First-principles data

Ba4MgSi2N6 (Fddd) by r²SCAN => rms displacement along one axis at 298 K (Ba) 0.098 Å, rms displacement along one axis at 298 K (Mg) 0.087 Å, rms displacement along one axis at 298 K (Si) 0.076 Å, rms displacement along one axis at 298 K (N) 0.104 Å
M'-LuTaO4 (P2/c) by r²SCAN => rms displacement along one axis at 298 K (Lu) 0.065 Å, rms displacement along one axis at 298 K (Ta) 0.057 Å, rms displacement along one axis at 298 K (O) 0.078 Å
Ca3Zn3Te2O12 garnet by r²SCAN => rms displacement along one axis at 298 K (Ca) 0.080 Å, rms displacement along one axis at 298 K (Zn) 0.077 Å, rms displacement along one axis at 298 K (Te) 0.057 Å, rms displacement along one axis at 298 K (O) 0.080 Å
Ir3Ge7-type molybdenum antimonide by r²SCAN => rms displacement along one axis at 298 K (Mo) 0.065 Å, rms displacement along one axis at 298 K (Sb) 0.082 Å
rhombohedral molybdenum disulfide by r2SCAN+rVV10 => rms displacement along one axis at 298 K (Mo) 0.065 Å, rms displacement along one axis at 298 K (S) 0.076 Å
HgCdTe2 (P-4m2) by r2SCAN+rVV10 => rms displacement along one axis at 298 K (Hg) 0.202 Å, rms displacement along one axis at 298 K (Cd) 0.168 Å, rms displacement along one axis at 298 K (Te) 0.148 Å
cubic CoZr6Cl15 (Im-3m) by r²SCAN => rms displacement along one axis at 298 K (Co) 0.080 Å, rms displacement along one axis at 298 K (Zr) 0.097 Å, rms displacement along one axis at 298 K (Cl) 0.130 Å
monoclinic In(TeO3)Cl (P21/c) by r2SCAN+rVV10 => rms displacement along one axis at 298 K (In) 0.089 Å, rms displacement along one axis at 298 K (Te) 0.082 Å, rms displacement along one axis at 298 K (Cl) 0.118 Å, rms displacement along one axis at 298 K (O) 0.102 Å
Sc3S4 (C2/m) by r²SCAN => rms displacement along one axis at 298 K (Sc) 0.083 Å, rms displacement along one axis at 298 K (S) 0.080 Å
infinite-layer CaCuO2 by r²SCAN => rms displacement along one axis at 298 K (Ca) 0.077 Å, rms displacement along one axis at 298 K (Cu) 0.069 Å, rms displacement along one axis at 298 K (O) 0.087 Å
orthorhombic CaMg2Au (Cmcm) by r²SCAN => rms displacement along one axis at 298 K (Ca) 0.114 Å, rms displacement along one axis at 298 K (Mg) 0.112 Å, rms displacement along one axis at 298 K (Au) 0.104 Å
LaAgO2 (P63/mmc) by r²SCAN => rms displacement along one axis at 298 K (Ag) 0.140 Å, rms displacement along one axis at 298 K (La) 0.096 Å, rms displacement along one axis at 298 K (O) 0.102 Å